Sr2MgOsO6 [Fm-3m, cubic], +6.75% shear, axes [110] and [001] by DFT (PBEsol) -> electronic density of states near the Fermi level (within about 0.2 eV) 0.434 states/eV per atom, spin polarization P close to the Fermi level 45.13 %, largest atomic spin magnetic moment 1.083 Bohr magnetons, strain energy 13.69 meV atom⁻¹, shear stress σs 5.334 GPa
Ir2PtNiSi4 [Pm, monoclinic] by DFT (PBE) -> electronic density of states near the Fermi level (within about 0.2 eV) 0.182 states/eV per atom
Sn2GeSi3N8 [Pm, monoclinic], +2.25% equibiaxial strain in (001), other strain components zero by revPBE+D3(BJ) -> conduction-band effective mass 0.31 mₑ
MnFeNi6 [P4/mmm] by revTPSS (remark: doubtful: it includes the strain energy of another functional's geometry) -> enthalpy of formation -0.12 eV atom⁻¹